DFT results

[r2SCAN] ordered Ga0.75Al0.25P0.5Sb0.5 (#156), (11-20) slab, 4.1 Å film: surface energy = 0.43 J m-2
[r2SCAN] Sn2InMg7 (#139), (100) slab, 4.8 Å film: surface energy = 0.64 J m-2
[r2SCAN] Rh5Zr4Mg (#123), (101) slab, 12.7 Å film: surface energy = 2.12 J m-2
[HSEsol] FeCo3Pd2 (P3m1), (11-20) surface, 7.8 Å film (remark: doubtful: it includes the strain energy of another functional's geometry): surface energy = 1.84 J m-2
[vdW-DF-C09] PdNi5 (P-6m2), (11-20) surface, 6.3 Å film (remark: doubtful: it includes the strain energy of another functional's geometry): surface energy = 2.69 J m-2
[r2SCAN] Zn4LaMg2 (#139), (100) slab, 10.4 Å film: surface energy = 1.08 J m-2
[HSE12s+SOC] Zn3NiPt (#15), (001) slab, 6.4 Å film (remark: doubtful: it includes the strain energy of another functional's geometry): surface energy = 1.28 J m-2
[r2SCAN] In2Au5Sb2 (#164), (0001) slab, 13.6 Å film: surface energy = 0.94 J m-2